DFT results

| Crystal | System | Theory | Remark | Result |
|---|---|---|---|---|
| N vacancy decorated with 2 H atoms in the interfacial region of Si3N4 on the polar faces of GaN | Si3N4/GaN interface 1, gallium-polar (0001) orientation of the GaN, 1.4 Å into the GaN | hybrid DFT (HSE06) | one site in one model; its depth differs with its charge; not checked against measurements | energy released on binding 2 free H atoms at constant charge +1 4.26 eV; energy released on binding 2 free H atoms at constant charge 0 3.75 eV |
| an O vacancy with added 2 H near the interface of amorphous La2O3 on amorphous SiO2 | 1.6 Å into the amorphous SiO2 from interface 1 | hybrid DFT (HSE06) | one site in one model; the defect moves or rebonds away from this site; the passivant doesn't stay bonded at the defect; an unsure charge correction; its depth differs with its charge; not checked against measurements | total binding energy with respect to 2 isolated H atoms (positive = stable), Fermi level at the a-La2O3 valence band edge 11.20 eV; passivation energy gain relative to 2 free H atoms (positive = bound), for a midgap Fermi level in a-La2O3 6.47 eV |
| O vacancy with added 2 H near the interface of SiO2 on Si0.5Ge0.5(001) strained to Si | within Si0.5Ge0.5, 0.3 Å from interface no. 1 | hybrid DFT (HSE06) | one site in one model; not checked against measurements | energy released on binding 2 free H atoms at constant charge 0 4.99 eV; binding energy of 2 H atoms with respect to free atoms, positive for bound, Fermi level at the Si0.5Ge0.5 valence-band edge 4.99 eV; E_bind (positive = bound) referenced to 2 H atoms in vacuum, EF = (E_VBM + E_CBM)/2 of Si0.5Ge0.5 4.99 eV; binding energy of 2 H atoms with respect to free atoms, positive for bound, Fermi level at the Si0.5Ge0.5 conduction-band edge 4.99 eV |
| O vacancy with added 2 H near the interface of amorphous Al2O3 on SnO(001) | within SnO, 2.7 Å from interface no. 1 | HSE06+D3(BJ) | one site in one model; includes a wider rearrangement of the stack; a lower state of another sort isn't counted; the passivant doesn't stay bonded at the defect; not checked against measurements | energy released on binding 2 free H atoms at constant charge +2 4.28 eV; binding energy of 2 H atoms with respect to free atoms, positive for bound, Fermi level at the SnO valence-band edge 4.56 eV; E_bind (positive = bound) referenced to 2 H atoms in vacuum, EF = (E_VBM + E_CBM)/2 of SnO 4.44 eV; binding energy of 2 H atoms with respect to free atoms, positive for bound, Fermi level at the SnO conduction-band edge 4.32 eV |
| O vacancy with 2 H added, near the interface between amorphous SiO2 and the amorphous InGaZnO4 beneath it (model 2) | within non-crystalline InGaZnO4, 3.2 Å from interface no. 1 | hybrid DFT (HSE06) | one site in one model; the defect moves or rebonds away from this site; a lower state of another sort isn't counted; an unsure charge correction; a lower structure may be missing; the passivant doesn't stay bonded at the defect; not checked against measurements | total binding energy with respect to 2 isolated H atoms (positive = stable), Fermi level at the a-InGaZnO4 valence band edge 10.46 eV; passivation energy gain relative to 2 free H atoms (positive = bound), for a midgap Fermi level in a-InGaZnO4 7.83 eV |
| Si vacancy with 2 added H atoms near the HfO2/Si(001) interface | 3.1 Å below the upper HfO2/Si(001) interface (interface 1), in the Si | HISS | one site in one model; includes a wider rearrangement of the stack; the carrier is trapped on other atoms nearby; not checked against measurements | energy released on binding 2 free H atoms at constant charge +1 5.01 eV |
| an O vacancy with added 2 H near the interface of Al2O3 on GaN(0001) | 2.7 Å into the amorphous Al2O3 from interface 1, the Ga face, (0001), of GaN against Al2O3 | DFT (r2SCAN) | one site in one model; a nearby site is lower; a lower state of another sort isn't counted; not checked against measurements | energy released on binding 2 free H atoms at constant charge 0 5.73 eV |
| O vacancy with added 2 H near the interface of SiO2 on Si0.75Ge0.25(110) strained to Si | within non-crystalline SiO2, 0.3 Å from interface no. 1 | HISS | one site in one model; includes a wider rearrangement of the stack; not checked against measurements | energy released on binding 2 free H atoms at constant charge -1 3.95 eV; energy released on binding 2 free H atoms at constant charge -2 3.44 eV |
| Ga vacancy with added 2 H near the interface of Si3N4 on the polar faces of Al0.25Ga0.75N | 3.2 Å inside Al0.25Ga0.75N from interface 1, where its (0001) metal face meets Si3N4 | DFT (r2SCAN) | one site in one model; not checked against measurements | energy released on binding 2 free H atoms at constant charge 0 9.41 eV; energy released on binding 2 free H atoms at constant charge -1 9.53 eV; E_bind (positive = bound) referenced to 2 H atoms in vacuum, EF = (E_VBM + E_CBM)/2 of Al0.25Ga0.75N 9.52 eV; binding energy of 2 H atoms with respect to free atoms, positive for bound, Fermi level at the Al0.25Ga0.75N conduction-band edge 7.07 eV |
| V_O–2H complex near the interface of a-HfO2 on a-Al2O3 | within non-crystalline Al2O3, 0.1 Å from interface no. 1 | HISS | one site in one model; the defect moves or rebonds away from this site; a lower structure may be missing; the passivant doesn't stay bonded at the defect; its depth differs with its charge; not checked against measurements | total binding energy with respect to 2 isolated H atoms (positive = stable), Fermi level at the a-HfO2 valence band edge 11.08 eV; passivation energy gain relative to 2 free H atoms (positive = bound), for a midgap Fermi level in a-HfO2 4.72 eV |
| V_In–2H complex near the interface of a-HfO2 on a-In2O3 | within non-crystalline In2O3, 0.8 Å from interface no. 1 | hybrid DFT (HSE06) | one site in one model; not checked against measurements | energy released on binding 2 free H atoms at constant charge +1 8.84 eV; energy released on binding 2 free H atoms at constant charge -1 9.33 eV; binding energy against dissociation into 2 free H atoms (positive = bound), at EF = EC of amorphous In2O3 8.10 eV |
| V_O–2H complex near the Al2O3/In0.5Ga0.5As(110) interface | 0.3 Å deep in amorphous Al2O3, taking interface 1, its contact with the top (110) face of In0.5Ga0.5As, as the origin | HISS | one site in one model; includes a wider rearrangement of the stack; the carrier is trapped on other atoms nearby; not checked against measurements | energy released on binding 2 free H atoms at constant charge +1 2.97 eV; binding energy of 2 H atoms with respect to free atoms, positive for bound, Fermi level at the In0.5Ga0.5As valence-band edge 5.37 eV |